1. CH2OH* dissociation to CHOH* + H* on Si-terminated PtSi(011) (cell axes ordered b < a < c): RPBE//rev-vdW-DF2 (remark: not checked against measurements) reaction energy with each species adsorbed separately 0.46 eV